DFT results

Compound  Space group  Case  Functional  Remark  Highest Γ-point phonon frequency [cm^-1]
TaPt2  Cmcm  -1.5% uniaxial strain along [100]  PBEsol  without LO-TO splitting  189
Sc2GeTe  R-3m, #166  -  PET-MAD-S 1.6 (machine-learned potential)  without LO-TO splitting  250
LuSbS  I4/mmm, #139  on the lattice of LuSbSe  MACE-MPA-0 (machine-learned potential)  without LO-TO splitting  239
Ti3ReNi2  P4/mmm, #123  -  HSE06  without LO-TO splitting  335